{"formula": "Ti6CrMn2Ir3", "sg": "Cmmm", "xc": "DFT-r2SCAN", "mean atomic volume [Å3/atom]": 14.0}
{"formula": "AgZn2BO4", "sg": "I-42m, tetragonal", "xc": "DFT-PBEsol", "mean atomic volume [Å3/atom]": 10.4}
{"formula": "Sc2Ni2Zn", "sg": "Immm, orthorhombic", "xc": "DFT-r2SCAN", "mean atomic volume [Å3/atom]": 15.6}
{"formula": "Co3Ni5", "sg": "P2/m, monoclinic", "xc": "EAM (force field)", "mean atomic volume [Å3/atom]": 11.0}